- beryllium metaphosphate (BeP2O6) (space group P43212, No. 96): DFT (r2SCAN) magnetic moment 0.0 μ_B/atom
- Be2BrCl3 (space group Pmn21, No. 31): hybrid DFT (HSE06) magnetic moment 0.0 μ_B/atom
- Mn4Pt5Ga2 (space group P4mm): DFT (r2SCAN) magnetic moment 0.0 μ_B/atom
- iron carbodiimide (FeCN2) (space group R-3m, No. 166): DFT (PBE) magnetic moment 0.0 μ_B/atom
- P2SeS (space group Cc): r²SCAN+D4 magnetic moment 0.0 μ_B/atom
- Cs2KAuF6 (space group P4/m): DFT (r2SCAN) magnetic moment 0.0 μ_B/atom
- Sm3Ir2Si2 (space group Cmcm): DFT (r2SCAN) (remark: 4f moments left out) magnetic moment 0.0 μ_B/atom
- TlTiCl3 (space group C2/m, No. 12): r²SCAN+U+rVV10 magnetic moment 0.0 μ_B/atom